Calculated properties

r2SCAN shifted to the HSE06 gap gives triclinic Li₂AgHgF₈ (P-1, no. 2) a refractive index at long wavelengths of 1.95, an electronic permittivity of 3.79, a refractive index at 589 nm of 2.79, a birefringence at long wavelengths of 0.868, a birefringence at 589 nm of 2.552 and an onset of direct absorption at 1 per μm of 2.25 eV.

r2SCAN+rVV10 gives monoclinic CrNbS₅ (P2₁/m, no. 11) a mean Bader basin volume (Cr) of 9.3 Å³, a mean Bader basin volume (Nb) of 11.6 Å³ and a mean Bader basin volume (S) of 22.1 Å³.

r2SCAN+U+rVV10 predicts that monoclinic RbLiFe₂Br₈ (C2/m, no. 12) has an electron mass (at 5° from the normal to the bc plane) of 28 m_e and an electron mass (along b) of 37 m_e.

DFT-r2SCAN gives HfCuGaGe (P4/nmm) an elastic constant (C11) of 217 GPa, an elastic constant (C12) of 99.1 GPa, an elastic constant (C13) of 80.9 GPa, an elastic constant (C33) of 174 GPa, an elastic constant (C44) of 75.0 GPa and an elastic constant (C66) of 107 GPa.

DFT-r2SCAN gives rhombohedral BaCa₂Au₉ (R-3m, no. 166) a states at the Fermi level of 0.36 per eV per atom.

DFT-r2SCAN predicts that tetragonal Li₄BaN₂ (I4₁/amd, no. 141) has a field gradient Vzz (Ba) of -20.6 ×10²¹ V/m², a field gradient's asymmetry (Ba) of 0.00, a quadrupole coupling size (Ba) of 118 MHz, a highest NQR line (Ba) of 58.8 MHz, a field gradient Vzz (N) of -1.08 ×10²¹ V/m² and a field gradient's asymmetry (N) of 0.98.

DFT-r2SCAN predicts that tetragonal YMgPt₆ (P4/mmm, no. 123) has a mean Bader basin volume (Y) of 12.0 Å³, a mean Bader basin volume (Mg) of 5.0 Å³ and a mean Bader basin volume (Pt) of 18.7 Å³.

DFT-r2SCAN gives LaFeIrGe2 (I-4m2) a states at the Fermi level of 0.43 per eV per atom.

r2SCAN+rVV10 predicts that tetragonal Ba₈AgBi₅ (I-4, no. 82) has a volume of 42.2 Å³ per atom.

DFT-r2SCAN gives tetragonal Ca₂Cu₄SnSb₃ (P-4m2, no. 115) a colour CIELAB (L*) of 70, a colour CIELAB (a*) of 0.00, a colour CIELAB (b*) of -8 and a colour CIELAB (C*) of 8.

DFT-r2SCAN gives rhombohedral CaCu₂Ga (R-3m, no. 166) a reflectance (450 nm) of 48 %, a reflectance (550 nm) of 61 %, a reflectance (633 nm) of 73 % and a reflectance (650 nm) of 75 %.

DFT-r2SCAN predicts that rhombohedral KCrSeS (R3m, no. 160) has an electron density of states mass of 1.2 m_e, an effective density of conduction states at 300 K of 3.5e+19 per cm³, a distance to the next conduction band of its spin of 0.69 eV, a distance to the conduction bottom of the other spin of 0.52 eV, a hole mass of 3.2 m_e and a hole density of states mass of 4.0 m_e.

DFT-r2SCAN predicts that hexagonal RhIr₂Zn₃Ga₃ (P-62m, no. 189) has a plasma frequency of 5.51 eV, a rms Fermi velocity of 6.70 ×10⁵ m/s, a resistivity times mean free path of 11.3 ×10⁻¹⁶ Ω m², a lowest plasma frequency of 3.94 eV, a highest plasma frequency of 6.15 eV and a resistivity times mean free path along best axis of 9.38 ×10⁻¹⁶ Ω m².

r2SCAN+rVV10 predicts that monoclinic Tl₅BiS₄ (C2/m, no. 12) has a bulk modulus of 27 GPa.

r2SCAN+rVV10 gives Cs3PrSm2Se6 (C2/m) an energy of formation of -2.03 eV per atom.

DFT-r2SCAN predicts that Rb2ReO4 (C2/m) has a hole mass (along b) of 2.9 m_e and a hole mass (along c) of 27 m_e.